tetragonal Ni8P [I4/mmm], (100) surface, 10.9 Å thin film by HSE06 hybrid DFT (remark: doubtful: the cells may be in different spin or electronic states, so their differences needn't come from the stated change) → net magnetization 0.71 μB per atom
monoclinic In4Se3S2 [C2/m], Ge(In) center (next to 3 S and 3 Se), 1 in every 12 substituted by r2SCAN meta-GGA → a-axis length 13.41 Å, b lattice parameter 3.944 Å, cell parameter along the c axis 9.885 Å, average bond length at the dopant site (6 nearest neighbors) 2.786 Å, change in average atomic volume -0.116 %
AuAg [Pmma], (100) surface, 11.9 Å film by rev-vdW-DF2 (remark: doubtful: it includes the strain energy of another functional's geometry) → surface energy σ 1.02 J m-2
LaTeO4F [C2/m], (010) surface, 7.6 Å film by HSE06 hybrid DFT → surface energy σ 0.33 J m-2
LiNbOsSn [F-43m] by PET-MAD-S 1.6 (machine-learned potential) → bulk modulus 164 GPa
cubic W3Pt [Pm-3n] by HSE06 hybrid DFT (remark: doubtful: it includes the strain energy of another functional's geometry) → formation energy 0.07 eV per atom
L12 TiRh3, (111) surface, 13.2 Å thin film by DFT-LDA (remark: doubtful: it includes the strain energy of another functional's geometry) → surface energy σ 2.62 J m-2
tetragonal TiRh2Sn [I4/mmm], W(Ti) center, 1 in every 8 substituted by HSE06 hybrid DFT → density of states within about 0.4 eV of the Fermi energy 0.258 states/eV per atom
tetragonal MgZn5O6 [P-4m2], Ni(Zn) center (site 1 of 3), 1 in every 20 substituted by HSE06 hybrid DFT → calculated maximum gap around the Fermi energy 2.137 eV, calculated HOMO-LUMO gap 2.137 eV, net spin magnetisation per cell 2 Bohr magnetons, max. atomic spin moment m_s 1.722 Bohr magnetons
orthorhombic Mg2Cd2S3Se [Cmmm], Va(S)[0] center (next to 4 Cd and 2 Mg), 32-atom supercell, elemental reference states by DFT (PBEsol) → E_f 2.41 eV
tetragonal Ba3In2O5Cl2 [I4/mmm], Va(Cl)[0] center, 24-atom supercell, elemental reference states by PET-OMat-S (machine-learned potential) → E_f 3.65 eV
tetragonal SrTiO3 [I4/mcm], Ir(Ti) center, 1 in every 8 substituted by TM → net spin magnetisation per cell 1 Bohr magnetons, max. atomic spin moment m_s 0.588 Bohr magnetons
monoclinic LiZnCl3 [C2/m], 2D sheet, 1-layer by optPBE-vdW (remark: doubtful: it includes the strain energy of another functional's geometry) → formation energy -1.57 eV per atom
triclinic Na2Pb2S3 [P-1], Sn(Pb) center, 1 in every 10 substituted by PET-MAD-S 1.6 (machine-learned potential) → substitutional energy 0.47 eV
tetragonal Cr2Fe4AlGa [P-4m2] by r2SCAN meta-GGA → density of states within about 0.4 eV of the Fermi energy 0.862 states/eV per atom, spin polarization near the Fermi level 22.97 %, max. atomic spin moment m_s 2.772 Bohr magnetons, ΔE_mix vs. F-43m CrFe2Al and F-43m CrFe2Ga -1.171 meV per atom
triclinic Pb3S2Te [P-1], I(Te) center, 1 in every 4 substituted by PET-MAD-S 1.6 (machine-learned potential) → substitutional energy -0.01 eV
tetragonal Au2PdSn [I-4m2], Cd(Pd) center, 1 in every 8 substituted by HSE06 hybrid DFT (remark: doubtful) → density of states within about 0.4 eV of the Fermi energy 0.338 states/eV per atom
Ti4NbRu5 [P4/mmm] by v2-sregTM → density of states within about 0.2 eV of the Fermi energy 0.387 states/eV per atom
orthorhombic Nb2Sn3 [Cmce], (001) surface, 10.6 Å thin film by HSE03 → calculated band gap E_g 0.00 eV
trigonal CdHgSe2 [P3m1], Cd(Hg)[0] center (site 2 of 3), 36-atom supercell, elemental reference states by r2SCAN+D4 → E_f -1.02 eV
Ga3P2As [P63mc], Hg substituting for Ga (next to 1 As and 3 P), 1 in 24 by r2SCAN+D3(BJ)-ATM (remark: doubtful: the moment doesn't fit the electron count, so bands are partly filled on this k-mesh) → net spin magnetisation per cell 0.520 Bohr magnetons, max. atomic spin moment m_s 0.069 Bohr magnetons
rhombohedral NaTbS2 [R-3m], (11-20) surface, 4.0 Å thin film by PBEsol+SOC → electron affinity (EA) 4.12 eV
MgCu3Zn2, (10-10) thin film, ca. 11 Å thick, outermost copper exchanged for nickel by vdW-DF2 → calculated band gap E_g 0.00 eV
tetragonal AgCu3 [P4/mmm], Va(Cu)[0] center (next to 4 Ag and 8 Cu), in the copper-rich limit, using a cell of 32 atoms by r2SCAN meta-GGA → E_f 0.85 eV